Task: estimate the PET-OMat-S (machine-learned potential) result for TaNb2C3 (space group #71) (-1.5% uniaxial deformation along [001]).
Answer: strain-induced change in total energy 3.036 meV atom⁻¹ and uniaxial stress (tension positive) -5.754 GPa

Task: estimate the DFT-LDA result for SiGe (space group P3m1) (+1% uniaxial strain along [1-100], other dimensions held).
Answer: strain-induced change in total energy 0.989 meV atom⁻¹ and uniaxial stress (tension positive) 1.660 GPa

Task: estimate the rev-vdW-DF2 result for a 2D form of GeSb2Se4 (in-plane uniaxial ε = -2%, ⊥ shortest lattice translation).
Answer: strain-induced change in total energy 2.203 meV atom⁻¹ and 2D uniaxial stress σ (positive in tension) -1.783 N/m

Q: What does PET-OMAD-S (machine-learned potential) give for Y2Sc2InN5 (space group R3m) (-1.5% uniaxial strain along [0001])?
A: The strain-induced change in total energy is 2.760 meV atom⁻¹ and the uniaxial stress (tension positive) is -4.577 GPa.

Q: What does DFT (PBEsol) give for Li2MgPb (space group P63/mmc) (+2.4% biaxial strain in the (10-10) plane)?
A: The strain-induced change in total energy is 4.254 meV atom⁻¹ and the direction-averaged in-plane stress σip (positive for tension) is 1.332 GPa.

Q: What does PET-OMAD-S (machine-learned potential) give for a 2D form of ZrTiP2Cl2 (both in-plane lattice constants changed by +2%)?
A: The strain-induced change in total energy is 8.840 meV atom⁻¹ and the average in-plane stress (tensile positive) is 2.295 N/m.

Q: What does GFN1-xTB (tight binding) give for Al2PAs (space group #160) (under biaxial strain of +1% in the (0001) plane)?
A: The strain-induced change in total energy is 1.901 meV atom⁻¹ and the direction-averaged in-plane stress σip (positive for tension) is 1.394 GPa.

Task: estimate the PET-OMat-S+D3(BJ) (machine-learned potential) result for Cs4MnAs2Cl12 (space group #166) (+1.5% strain along [1-100], no Poisson relaxation).
Answer: strain-induced change in total energy 0.610 meV atom⁻¹ and uniaxial stress (tension positive) 0.428 GPa

Q: What does Buckingham (force field) give for brookite titanium dioxide (-1% uniaxial deformation along [001])?
A: The strain-induced change in total energy is 0.691 meV atom⁻¹ and the uniaxial stress (tension positive) is -2.103 GPa.

Q: What does MEAM (force field) give for silicon carbide (space group #25) (under biaxial strain of -1.2% in the (010) plane)?
A: The strain-induced change in total energy is 4.456 meV atom⁻¹ and the direction-averaged in-plane stress σip (positive for tension) is -5.783 GPa.

Q: What does MACE-MPA-0 (machine-learned potential) give for a 2D form of TiSSe (uniaxial strain of +2.4% in the sheet plane, transverse to the shortest primitive vector, no Poisson relaxation)?
A: The strain-induced change in total energy is 4.694 meV atom⁻¹ and the 2D uniaxial stress σ (positive in tension) is 1.725 N/m.

Task: estimate the rigid-ion Morse (force field) result for ilmenite-type manganese metagermanate (under biaxial strain of +2.4% in the (0001) plane).
Answer: strain-induced change in total energy 15.51 meV atom⁻¹ and direction-averaged in-plane stress σip (positive for tension) 9.540 GPa

Q: What does MEAM (force field) give for MnCoNi6 (space group #123) (-2% uniaxial deformation along [110])?
A: The strain-induced change in total energy is 3.428 meV atom⁻¹ and the uniaxial stress (tension positive) is -5.101 GPa.

Q: What does DFT (PBE) give for Ti2Pt2SiGe (space group P-4m2) (-3.6% uniaxial strain along [100], other dimensions held)?
A: The strain-induced change in total energy is 19.46 meV atom⁻¹ and the uniaxial stress (tension positive) is -10.04 GPa.

Q: What does DFT (PBE) give for NaYbSe2 (space group #166) (-2% uniaxial deformation along [1-100]) (remark: 4f levels left out)?
A: The strain-induced change in total energy is 2.606 meV atom⁻¹ and the uniaxial stress (tension positive) is -1.600 GPa.

Q: What does PW91 give for Hg4Zn4S7Se (space group #156) (-4.5% uniaxial deformation along [0001]) (remark: doubtful: it includes the strain energy of another functional's geometry)?
A: The strain-induced change in total energy is 12.64 meV atom⁻¹.